DFT (PBEsol) predicts that RbIrSe2 [R-3m] (remark: without LO-TO splitting) has a highest zone-center phonon of 218 cm⁻¹.

PBEsol+DMFT predicts that RhAl3 [C2/c] has a largest lasting moment of a d shell in the paramagnet of 0.045 μB, a largest instantaneous moment of a d shell of 1.127 μB and a mass enhancement of the quasiparticles of 1.027.

DFT (PBEsol) gives trigonal ordered Ti<sub>0.5</sub>Zr<sub>0.5</sub>S<sub>0.5</sub>Se<sub>1.5</sub> [P3m1] a density of states within about 0.2 eV of the Fermi level of 0.462 states/eV per atom.

hybrid DFT (HSE06) gives antifluorite K<sub>2</sub>Te (+4.5% uniaxial strain along [001]) a calculated band gap of 2.80 eV.